Simulation summary

Zn2NBr [Pna21] was studied in r2SCAN+rVV10, where its formation enthalpy equals -0.52 eV per atom.

Within r2SCAN+rVV10, CsLiZn2Br6 [P1] is found to have a formation enthalpy of -1.40 eV per atom.

Within r2SCAN+U+rVV10, TlVI4 [I41/a] is found to have a formation enthalpy of -0.53 eV per atom.

HfFe4P12 [Im-3] was studied in r2SCAN meta-GGA, where its formation enthalpy equals -0.43 eV per atom.

Within r2SCAN meta-GGA, IrZn [P63/mmc] is found to have a formation enthalpy of -0.20 eV per atom.

Within r2SCAN meta-GGA, Pa2NiSbP [P63/mmc] is found to have a formation enthalpy of -0.92 eV per atom.

Within r2SCAN+rVV10, sarcopside-type trinickel bis(orthophosphate) is found to have a formation enthalpy of -1.93 eV per atom.

Within r2SCAN meta-GGA, Cs2OsO5 [P63/mmc] is found to have a formation enthalpy of -1.48 eV per atom.

Within HSEsol, LiBiSe2 [R-3m] is found to have a formation enthalpy of -0.79 eV per atom.

Within r2SCAN+U, Na2Fe2O5 [Pbam] is found to have a formation enthalpy of -1.46 eV per atom.

Within r2SCAN meta-GGA, SrMn2GaGe [I4mm] is found to have a formation enthalpy of -0.42 eV per atom.

BaSrYNbO6 [F-43m] was studied in r2SCAN meta-GGA, where its formation enthalpy equals -3.35 eV per atom.

CePd6Sb [P63/mmc] was studied in r2SCAN meta-GGA, where its formation enthalpy equals -0.58 eV per atom.

CsBiS2 [R-3m] was studied in DFT (PBE), where its formation enthalpy equals -0.78 eV per atom.

Within r2SCAN meta-GGA, Li2VBr2Cl2 [Cmmm] is found to have a formation enthalpy of -1.73 eV per atom.

Within optB86b-vdW, Lu2SnBr8 [P2] is found to have a formation enthalpy of -1.52 eV per atom.

TlZnBr4 [P-3] was studied in r2SCAN+rVV10, where its formation enthalpy equals -0.82 eV per atom.

Within DFT (PBE), CaV2B6 [P6/mmm] is found to have a formation enthalpy of -0.57 eV per atom.

Within r2SCAN+rVV10, K2SiSe4 [C2/m] is found to have a formation enthalpy of -0.97 eV per atom.

Within r2SCAN+U, Cs2MnSnCl6 [Fm-3m] is found to have a formation enthalpy of -1.79 eV per atom.

Within r2SCANh, Ba2CdS3 [Pnma] is found to have a formation enthalpy of -1.95 eV per atom.

Zr6Ni16Si7 [Fm-3m] was studied in r2SCAN meta-GGA, where its formation enthalpy equals -0.79 eV per atom.

Within r2SCAN+rVV10, NaHgAs [P63/mmc] is found to have a formation enthalpy of -0.32 eV per atom.

Within r2SCAN meta-GGA, Ra3As2S8 [C2/c] is found to have a formation enthalpy of -1.28 eV per atom.